When GaGeNb6 (No. 200) is calculated with SCAN, the V/N is 17.2 Å^3/atom.
When CdSeTe4Zn4 (No. 44) is calculated with r2SCAN, the vt (polycrystal) is 2.028 km/s and the θD^el is 220.7 K.
When antifluorite Mg2Ge (Fm-3m) (on the lattice of Mg2Si) is calculated with r2SCAN (remark: without LO-TO splitting), the maximum zone-center phonon frequency (no LO-TO splitting) is 269 cm-1.
We ran LDA on AsC2Hf4S (No. 187) (+1% [0001] uniaxial strain) and found that its N(E) within ~0.2 eV of EF is 0.338 states/eV per atom.
When CdSe2Zn (No. 156) (keeping the CdZnS2 lattice) is calculated with PBEsol, the mean nearest-neighbour distance is 2.396 angstrom and the Se-site bond length averaged over the 4 nearest neighbours is 2.430 angstrom.
When layered perovskite MoO4Sr2 (No. 139) (ε = +2% along [001], all other strain components zero) is calculated with CHGNet 0.3.0 (machine-learned potential), the energy difference ΔE with respect to the unstrained lattice is 3.032 meV/atom and the longitudinal stress in uniaxial tension (+) or compression (−) is 3.158 GPa.
We ran HSE06+D3(BJ) on CuO2F (C2221) (-2% biaxial strain in the (001) plane) (remark: doubtful) and found that its calculated direct band gap is 0.884 eV.
We ran PBEsol on Al2NSn (No. 194) and found that its lowest zone-centre optic mode frequency (negative when imaginary) is -51.17 cm-1.
We ran r2SCAN on Y5Zn3 (No. 193) and found that its N(E) within ~0.4 eV of EF is 1.291 states/eV per atom.
When Ag2SrTe2 (No. 15) is calculated with PBEsol, the calculated energy gap is 1.05 eV.
When Hf4N3 (No. 166) (biaxially strained by -3% in the (0001) plane) is calculated with MACE-MPA-0 (machine-learned potential), the energy difference ΔE with respect to the unstrained lattice is 32.92 meV/atom and the average of the two in-plane principal stresses (tension taken as positive) is -13.75 GPa.
When Ag5AuSn6 (No. 164) is calculated with LDA, the N(E) within ~0.4 eV of EF is 0.340 states/eV per atom.